DFT results

| Crystal | Symmetry | System | Theory | Remark | K_0 [GPa] |
|---|---|---|---|---|---|
| trigonal Cd3MgSSe3 | P3m1 | - | PET-MAD-S 1.6 (machine-learned potential) | - | 51 |
| WPt3 | R-3m | - | r²SCAN | - | 278 |
| tetragonal AgTlSiSe4 | I-4 | - | GGA-PBEsol | - | 33 |
| orthorhombic CIN | Pmmn | - | r2SCAN+D3(BJ) | - | 10 |
| Li4HF3 | Pm-3m | - | DFT-LDA | - | 75 |
| WMo10 | C2/m | - | PET-OMat-S (machine-learned potential) | - | 251 |
| tetragonal uranium gold arsenide (UAuAs2) | P4/nmm | - | PET-OMat-S (machine-learned potential) | - | 96 |
| tetragonal Mn-Pt-Ni compound MnPt3Ni4 | P4/mmm | - | GGA-PBEsol | not the ground state | 214 |
| CoCN2 | P63/mmc | - | PET-OMat-S (machine-learned potential) | - | 156 |
| orthorhombic lanthanum yttrium nickel silicide (LaYNi4Si4) | Cmmm | - | GGA-PBEsol | - | 140 |
| MgNbOsAl | F-43m | - | vdW-DF | - | 160 |
| tetragonal CuAl3P2Se2 | P-4m2 | - | vdW-DF-cx | - | 76 |
| NaInAs | P-1 | - | PET-OMAD-S (machine-learned potential) | - | 30 |
| trigonal lithium ytterbium manganese phosphide (LiYbMn2P2) | P-3m1 | - | r²SCAN | not the ground state; doubtful | 122 |
| KLaBr4 | P4/mmm | - | HSE | - | 24 |
| rhombohedral lead magnesium tin sulfide (Pb2MgSnS4) | R-3m | - | PET-OMAD-S (machine-learned potential) | - | 59 |
| triclinic SrCu2SbF8 | P-1 | - | SevenNet-l3i5 (machine-learned potential) | - | 46 |
| orthorhombic Ti-Pb compound Ti5Pb | Cmmm | - | GGA-PBEsol | - | 114 |
| PbVO3 | P21/m | - | r²SCAN | - | 53 |
| orthorhombic scandium gallium yttrium nitride (ScGa2YN4) | Pmm2 | - | GGA-PBEsol | - | 148 |
| cubic rubidium lithium gallium fluoride (Rb2LiGaF6) | Fm-3m | - | PET-MAD-S 1.6 (machine-learned potential) | - | 49 |
| MgAl2SnO6 | R3 | - | SevenNet-l3i5 (machine-learned potential) | - | 180 |
| tetragonal Hg2PbSiAs4 | I-42m | - | PET-OMat-S (machine-learned potential) | - | 50 |
| rhombohedral sodium cadmium fluoride (NaCdF3) | R3c | same cell size and shape as NaHgF3 | PET-MAD-S 1.6 (machine-learned potential) | - | 46 |